Computed values

## C6 O12 Y2 (#12)
HSE results
calculated direct gap Eg^dir: 4.40 eV
theoretical density: 2.00 g/cc